GaSb / r2SCAN / EPC constant λ at a p-type doping level of 0.1 holes/atom (r2SCAN): 0.30 / Allen–Dynes log-average phonon frequency (0.1 holes/atom, r2SCAN): 13.2 meV / superconducting T_c from an anisotropic r2SCAN calculation at a hole concentration of 0.1 per atom: 0.0 K / superconducting critical temperature T_c at a hole concentration of 0.1 per atom in r2SCAN: 0.0 K; vs experiment: GaSb (phase not stated): superconducting temperature = 4.24 K (annealed, metallic superconducting form)
BaZnSbF [P4/nmm] / r2SCAN / EPC constant λ at a p-type doping level of 0.1 holes/atom (r2SCAN): 0.69 / Allen–Dynes log-average phonon frequency (0.1 holes/atom, r2SCAN): 6.4 meV / superconducting T_c from an anisotropic r2SCAN calculation at a hole concentration of 0.1 per atom: 2.7 K / superconducting critical temperature T_c at a hole concentration of 0.1 per atom in r2SCAN: 2.2 K
Hg2Cd2ZnTe5 [I-4m2] / r2SCAN / EPC constant λ at a p-type doping level of 0.1 holes/atom (r2SCAN): 0.25 / Allen–Dynes log-average phonon frequency (0.1 holes/atom, r2SCAN): 5.5 meV / superconducting T_c from an anisotropic r2SCAN calculation at a hole concentration of 0.1 per atom: 0.0 K / superconducting critical temperature T_c at a hole concentration of 0.1 per atom in r2SCAN: 0.0 K
In2SiTe [I-42d] / r2SCAN / EPC constant λ at a p-type doping level of 0.1 holes/atom (r2SCAN): 0.44 / Allen–Dynes log-average phonon frequency (0.1 holes/atom, r2SCAN): 8.8 meV / superconducting T_c from an anisotropic r2SCAN calculation at a hole concentration of 0.1 per atom: 0.5 K / superconducting critical temperature T_c at a hole concentration of 0.1 per atom in r2SCAN: 0.5 K
Ag2ZnSnSeS3 [Cm] / r2SCAN / EPC constant λ at a p-type doping level of 0.1 holes/atom (r2SCAN): 0.31 / Allen–Dynes log-average phonon frequency (0.1 holes/atom, r2SCAN): 9.5 meV / superconducting T_c from an anisotropic r2SCAN calculation at a hole concentration of 0.1 per atom: 0.0 K / superconducting critical temperature T_c at a hole concentration of 0.1 per atom in r2SCAN: 0.0 K
AgHg2BSe4 [I-4] / r2SCAN / EPC constant λ at a p-type doping level of 0.1 holes/atom (r2SCAN): 0.69 / Allen–Dynes log-average phonon frequency (0.1 holes/atom, r2SCAN): 7.1 meV / superconducting T_c from an anisotropic r2SCAN calculation at a hole concentration of 0.1 per atom: 2.5 K / superconducting critical temperature T_c at a hole concentration of 0.1 per atom in r2SCAN: 2.2 K
Ga2GeSe [I-42d] / r2SCAN / EPC constant λ at a p-type doping level of 0.1 holes/atom (r2SCAN): 0.74 / Allen–Dynes log-average phonon frequency (0.1 holes/atom, r2SCAN): 12.3 meV / superconducting T_c from an anisotropic r2SCAN calculation at a hole concentration of 0.1 per atom: 5.1 K / superconducting critical temperature T_c at a hole concentration of 0.1 per atom in r2SCAN: 5.1 K
CsHgScTe3 [Cmcm] / r2SCAN / EPC constant λ at a p-type doping level of 0.1 holes/atom (r2SCAN): 0.30 / Allen–Dynes log-average phonon frequency (0.1 holes/atom, r2SCAN): 6.5 meV / superconducting T_c from an anisotropic r2SCAN calculation at a hole concentration of 0.1 per atom: 0.0 K / superconducting critical temperature T_c at a hole concentration of 0.1 per atom in r2SCAN: 0.0 K
ZnInAsTe [R3m] / r2SCAN / EPC constant λ at a p-type doping level of 0.1 holes/atom (r2SCAN): 0.28 / Allen–Dynes log-average phonon frequency (0.1 holes/atom, r2SCAN): 10.9 meV / superconducting T_c from an anisotropic r2SCAN calculation at a hole concentration of 0.1 per atom: 0.0 K / superconducting critical temperature T_c at a hole concentration of 0.1 per atom in r2SCAN: 0.0 K
Cu2ZnSiSe4 [Pmn2_1] / r2SCAN / EPC constant λ at a p-type doping level of 0.1 holes/atom (r2SCAN): 0.22 / Allen–Dynes log-average phonon frequency (0.1 holes/atom, r2SCAN): 11.5 meV / superconducting T_c from an anisotropic r2SCAN calculation at a hole concentration of 0.1 per atom: 0.0 K / superconducting critical temperature T_c at a hole concentration of 0.1 per atom in r2SCAN: 0.0 K
AgAl3As2Te2 [P-4m2] / r2SCAN / EPC constant λ at a p-type doping level of 0.1 holes/atom (r2SCAN): 0.16 / Allen–Dynes log-average phonon frequency (0.1 holes/atom, r2SCAN): 9.2 meV / superconducting T_c from an anisotropic r2SCAN calculation at a hole concentration of 0.1 per atom: 0.0 K / superconducting critical temperature T_c at a hole concentration of 0.1 per atom in r2SCAN: 0.0 K
Cd4ZnS5 [R3m] / r2SCAN / EPC constant λ at a p-type doping level of 0.1 holes/atom (r2SCAN): 0.18 / Allen–Dynes log-average phonon frequency (0.1 holes/atom, r2SCAN): 8.5 meV / superconducting T_c from an anisotropic r2SCAN calculation at a hole concentration of 0.1 per atom: 0.0 K / superconducting critical temperature T_c at a hole concentration of 0.1 per atom in r2SCAN: 0.0 K
Ga4Sb3As [I-42m] / r2SCAN / EPC constant λ at a p-type doping level of 0.1 holes/atom (r2SCAN): 0.35 / Allen–Dynes log-average phonon frequency (0.1 holes/atom, r2SCAN): 13.2 meV / superconducting T_c from an anisotropic r2SCAN calculation at a hole concentration of 0.1 per atom: 0.2 K / superconducting critical temperature T_c at a hole concentration of 0.1 per atom in r2SCAN: 0.2 K
Ga2SiS [I-42d] / r2SCAN / EPC constant λ at a p-type doping level of 0.1 holes/atom (r2SCAN): 1.16 / Allen–Dynes log-average phonon frequency (0.1 holes/atom, r2SCAN): 14.7 meV / superconducting T_c from an anisotropic r2SCAN calculation at a hole concentration of 0.1 per atom: 15.1 K / superconducting critical temperature T_c at a hole concentration of 0.1 per atom in r2SCAN: 14.9 K
CdGaSbTe [R3m] / r2SCAN / EPC constant λ at a p-type doping level of 0.1 holes/atom (r2SCAN): 0.32 / Allen–Dynes log-average phonon frequency (0.1 holes/atom, r2SCAN): 9.3 meV / superconducting T_c from an anisotropic r2SCAN calculation at a hole concentration of 0.1 per atom: 0.0 K / superconducting critical temperature T_c at a hole concentration of 0.1 per atom in r2SCAN: 0.0 K
zinc-blende BAs / r2SCAN / EPC constant λ at a p-type doping level of 0.1 holes/atom (r2SCAN): 0.37 / Allen–Dynes log-average phonon frequency (0.1 holes/atom, r2SCAN): 48.4 meV / superconducting T_c from an anisotropic r2SCAN calculation at a hole concentration of 0.1 per atom: 1.0 K / superconducting critical temperature T_c at a hole concentration of 0.1 per atom in r2SCAN: 1.1 K
Hg3BeSe4 [I-42m] / r2SCAN / EPC constant λ at a p-type doping level of 0.1 holes/atom (r2SCAN): 0.50 / Allen–Dynes log-average phonon frequency (0.1 holes/atom, r2SCAN): 7.4 meV / superconducting T_c from an anisotropic r2SCAN calculation at a hole concentration of 0.1 per atom: 0.9 K / superconducting critical temperature T_c at a hole concentration of 0.1 per atom in r2SCAN: 0.8 K